First-principles data

formula & space group & case & theory & density of states within about 0.4 eV of the Fermi level [states/eV per atom] \\
\hline
Ag$_4$SnSe$_5$ & I4/m, no. 87 & neutral antisite Ag on the Sn sublattice (Ag$_{\mathrm{Sn}}$), 40-atom supercell & HSE & 0.366 \\
Hf$_2$TiNi$_2$ & C2/m, no. 12 & - & GGA-PBEsol & 1.049 \\
palladium monoselenide & P4$_2$/mmc, no. 131 & substitutional As on the Se site (As$_{\mathrm{Se}}$), x_As = 12.5% & HISS & 0.131 \\
LaAu$_2$ZnAl$_2$ & C2/m, no. 12 & substitutional Cd on the Au site (Cd$_{\mathrm{Au}}$), 1 of 8 replaced & r²SCAN & 0.422 \\